Calculated properties

We ran PBEsol on the Ti2NbN3(001) surface (space group #139) (6.4 Å film) and found that its surface energy is 1.58 J/m².
We ran PBEsol on the Fe3CoPdNi(010) surface (space group #38) (7.4 Å film) (remark: doubtful: it includes the strain energy of another functional's geometry) and found that its surface energy is 2.46 J/m².
When the TaNbO5(010) surface (space group #11) (7.7 Å film) is calculated with r2SCAN+D3(BJ)-ATM, the surface energy is 0.87 J/m².
When the CdCu2(110) surface (space group #139) (6.5 Å film) is calculated with PET-MAD-S 1.6 (machine-learned potential), the surface energy is 1.17 J/m².
When the fluorite-type nickel disilicide(111) surface (12.4 Å film) is calculated with PBE (remark: doubtful: it includes the strain energy of another functional's geometry), the surface energy is 0.97 J/m².
When the FeNiB(110) surface (space group #69) (7.1 Å film) is calculated with PBEsol, the surface energy is 2.76 J/m².
When the (001) surface of scheelite-type RbTcO4 (space group I41/a) (9.8 Å film) is calculated with LDA (remark: doubtful: it includes the strain energy of another functional's geometry), the surface energy is 0.22 J/m².
When the (001) surface of TiAl4 (space group Immm) (14.0 Å film) is calculated with PET-OMat-S (machine-learned potential), the surface energy is 1.45 J/m².